At the HSE06 level, Ge on Mo's site in 2H-MoTe2 (P63/mmc) shows a closest germanium–tellurium distance, charge state +1 of 2.66 Å, an off-centre displacement of the Ge atom at charge +1 of 1.11 Å, a closest germanium–tellurium distance, charge state 0 of 2.67 Å, an off-centre displacement of the Ge atom at charge 0 of 0.96 Å, a closest germanium–tellurium distance, charge state -1 of 2.66 Å and an off-centre displacement of the Ge atom at charge -1 of 0.89 Å.